Simulation summary

Bi2Sn6AuNi (P2); PBEsol; theoretical density: 9.373 g/cm3; average nearest-neighbor distance: 2.744 Å; cell parameter a: 6.489 Å; length of lattice vector b: 6.494 Å; cell length c: 6.617 Å; β (conventional cell): 118.3 deg
silver bismuth sulphide (P4/mmm); PBEsol; theoretical density: 7.380 g/cm3; average nearest-neighbor distance: 2.737 Å; cell parameter a: 3.957 Å; cell length c: 5.474 Å; shortest interatomic distance involving Bi: 2.737 Å; vs experiment: AgBiS2 (matildite, P-3m1): density 6.9 g/cm³
CuCoNb6 (Pm-3); PBEsol; theoretical density: 8.837 g/cm3; average nearest-neighbor distance: 2.566 Å; cell parameter a: 5.037 Å; average Nb-site bond length (14 nearest neighbors): 2.927 Å
Ga4NPAs2 (Pmm2); PBE+D3(BJ); theoretical density: 4.601 g/cm3; average nearest-neighbor distance: 2.136 Å; cell parameter a: 3.812 Å; length of lattice vector b: 6.640 Å; cell length c: 6.754 Å; mean first-shell distance at the Ga site: 2.154 Å
ordered Cd0.8Hg0.2Se0.4Te0.6 (Imm2); PBEsol; theoretical density: 6.219 g/cm3; average nearest-neighbor distance: 2.731 Å; cell parameter a: 4.503 Å; length of lattice vector b: 4.504 Å; cell length c: 31.35 Å; average Hg-site bond length (4 nearest neighbors): 2.805 Å
PbB2SiO6 (R-3); PBEsol; theoretical density: 5.652 g/cm3; average nearest-neighbor distance: 1.539 Å; cell parameter a: 4.706 Å; cell length c: 16.21 Å; average Si-site bond length (6 nearest neighbors): 1.790 Å
HfSn2S3Se3 (Cm); r²SCAN+rVV10; theoretical density: 5.608 g/cm3; average nearest-neighbor distance: 2.597 Å; cell parameter a: 19.49 Å; length of lattice vector b: 3.722 Å; cell length c: 6.115 Å; β (conventional cell): 90.98 deg
NiCuO2 (P4/mmm); PBEsol (remark: doubtful); theoretical density: 7.239 g/cm3; average nearest-neighbor distance: 2.067 Å; cell parameter a: 2.926 Å; cell length c: 4.134 Å; average Cu-site bond length (6 nearest neighbors): 2.068 Å